First-principles data

chalcopyrite BeSnAs2 in I-42d was studied in r2SCAN+rVV10, where its crystallographic density Dx equals 5.24 g/cc, its formation energy with respect to competing phases equals -77 meV per atom and its cohesive energy per atom equals 3.62 eV atom⁻¹. Within DFT-r2SCAN, OsEuSi2 in P2_1/m is found to have a crystallographic density Dx of 8.89 g/cc, a formation energy with respect to competing phases of -47 meV per atom, a cohesive energy per atom of 5.57 eV atom⁻¹ and a density of states at the Fermi level of 0.62 per eV per atom. Measurements on WB (I41/amd) find a density of 15.744 g/cm³ (α) and a cohesive energy of 7.73 eV per atom (tetragonal, atomization energy from thermochemical data at 298 K). Within DFT-r2SCAN, tetragonal tungsten monoboride is found to have a crystallographic density Dx of 15.63 g/cc, a formation energy with respect to competing phases of -62 meV per atom, a cohesive energy per atom of 7.46 eV atom⁻¹ and a density of states at the Fermi level of 0.28 per eV per atom. Within r2SCAN+rVV10, Ge8Te7Se in R3m is found to have a crystallographic density Dx of 6.02 g/cc, a formation energy with respect to competing phases of 37 meV per atom and a cohesive energy per atom of 3.35 eV atom⁻¹. vanadium diarsenide in C2/m was studied in DFT-r2SCAN, where its crystallographic density Dx equals 6.94 g/cc, its formation energy with respect to competing phases equals 8 meV per atom, its cohesive energy per atom equals 3.89 eV atom⁻¹ and its density of states at the Fermi level equals 0.13 per eV per atom. GaZr3N in Cmcm was studied in DFT-r2SCAN, where its crystallographic density Dx equals 6.92 g/cc, its formation energy with respect to competing phases equals -61 meV per atom, its cohesive energy per atom equals 6.13 eV atom⁻¹ and its density of states at the Fermi level equals 0.52 per eV per atom. TiLaN2 in Pmmn was studied in DFT-r2SCAN, where its crystallographic density Dx equals 6.37 g/cc, its formation energy with respect to competing phases equals 22 meV per atom, its cohesive energy per atom equals 6.26 eV atom⁻¹ and its density of states at the Fermi level equals 0.39 per eV per atom. In the lab, TaRu (P4/mmm) shows a density of 14.83 g/cm³ (L1_0). TaRu in P4/mmm was studied in DFT-r2SCAN, where its crystallographic density Dx equals 14.89 g/cc, its formation energy with respect to competing phases equals 76 meV per atom, its cohesive energy per atom equals 7.48 eV atom⁻¹ and its density of states at the Fermi level equals 0.92 per eV per atom. Within DFT-r2SCAN, YSc3O6 in Ia-3 is found to have a crystallographic density Dx of 4.21 g/cc, a formation energy with respect to competing phases of 33 meV per atom and a cohesive energy per atom of 7.15 eV atom⁻¹. Within r2SCAN+rVV10, In2SrP2 in P6_3/mmc is found to have a crystallographic density Dx of 4.83 g/cc, a formation energy with respect to competing phases of -72 meV per atom and a cohesive energy per atom of 3.65 eV atom⁻¹. Within DFT-r2SCAN, ZrCuSi2 in P4/nmm is found to have a crystallographic density Dx of 5.66 g/cc, a formation energy with respect to competing phases of 23 meV per atom, a cohesive energy per atom of 5.27 eV atom⁻¹ and a density of states at the Fermi level of 0.36 per eV per atom. Experimentally, AlPt3 (phase not stated) has a density of 17.453 g/cm³ (X-ray). Within DFT-r2SCAN, gamma′-AlPt3 is found to have a crystallographic density Dx of 17.28 g/cc, a formation energy with respect to competing phases of 17 meV per atom, a cohesive energy per atom of 5.88 eV atom⁻¹ and a density of states at the Fermi level of 0.69 per eV per atom.